Calculated properties

- trivalent Si (one dangling bond, neighbors Ge, O and Si) near the interface between SiO2 and (001)-oriented Si0.5Ge0.5 epitaxially strained to Si, 0.7 Å into the Si0.5Ge0.5 from interface 2, total charge +1, reaction: among the atoms of Si-H + H in a bond of the channel, a step that breaks Si-H and Si-H and forms Si-Si and H-H: DFT-HSE06 (remark: one path at one site in one model; the H2 is bound to the site; this method missed its lab check) initial-state energy relative to an isolated neutral dangling bond, gas-phase H2 and a hole at the valence-band maximum of Si0.5Ge0.5 0.05 eV, energy of the reaction end point, taking the isolated charge-neutral dangling bond plus H2(g) plus a hole at the Si0.5Ge0.5 VBM as zero 0.44 eV